DFT results

Li$_3$Mn$_5$Tl$_4$O$_{12}$ in C2/m by PBE+U → atomic volume 12.3 Å^3/atom
Sc3PbC in Pm-3m by DFT (PBE) → atomic volume 19.0 Å^3/atom